Q: What does MACE-MPA-0 (machine-learned potential) give for ScY2AlN4 [P4mm, No. 99] (remark: without LO-TO splitting)?
A: The highest-frequency Γ mode without LO–TO splitting is 735 1/cm.